Calculated properties

compound  symmetry  system  method  remark  result
BBrMg2N2  #15  (010) surface plane, 9.9 Å film  PET-MAD-S 1.6 (machine-learned potential)  -  surface energy 0.9 J/m2
InSbTe2  #160  (11-20) surface plane, 10.7 Å film  DFT (PBEsol)  -  electron affinity 4.1 eV
Co9NbTa2  #166  -  MACE-MPA-0 (machine-learned potential)  -  V/N 12 Å³/atom
WAg  Cmme  (010) surface, 8.9 Å film  DFT (PBEsol)  -  electron work function 4.8 eV
BaSr2RhO5  Immm  (010) surface, 5.9 Å film  PBEsol+DMFT  -  largest long-lived d-shell local moment in the paramagnetic state 0.715 μ_B; largest instantaneous d-shell magnetic moment 1.391 μ_B
GaPPt5  #123  neutral gallium-site vacancy, 28-atom cell, from the pure elements  r2SCAN+SOC  doubtful: it includes the strain energy of another functional's geometry  E_f 2.3 eV
Fe6InN2Zn  #225  neutral indium-site vacancy, 40-atom cell  PBEsol+DMFT  -  largest long-lived d-shell local moment in the paramagnetic state 1.387 μ_B; largest instantaneous d-shell magnetic moment 2.151 μ_B
Ba3Ge2Mg  #72  -  hybrid DFT (HSE06)  doubtful: it includes the strain energy of another functional's geometry  E_f -0.5 eV atom⁻¹
AgIn5  #123  (110) surface plane, 4.6 Å film  DFT (PBEsol)  -  density of states within about 0.2 eV of the Fermi energy 0.588 states/eV per atom
Co2SiTi  #225  (110) surface plane, 6.0 Å film  DFT (r2SCAN)  -  electron work function 4.4 eV
half-Heusler MgNiSb  #216  silver replacing magnesium, 1 in 8  hybrid DFT (HSE06)  -  ΔE_sub 1.4 eV
Ag2Cu3Pt  #160  -  EAM (force field)  without LO-TO splitting  top zone-centre optical mode 241 1/cm